First-principles data

Within rev-vdW-DF2, the band of the torsion of OH bonded to Hf (one mode per cell) at the reacting site before the step O-Hf(C5H5)(NMe2)(OH)* + H2O → O-Hf(C5H5)(OH)2* + HNMe2 (earlier: HfCp(NMe2)3 binds at O-H and loses NMe2 as HNMe2, then H2O replaces the grafted group's NMe2 with OH, releasing HNMe2) on (101)-oriented alpha-cristobalite SiO<sub>2</sub> with 4.9 Q3 Si-OH surface sites per nm² (1.6 nm² per periodic cell) (remark: not checked against measurements; less sure, as it couples to atoms that were held) is found to have an infrared band strength per cell for out-of-plane polarisation of 41 km/mol.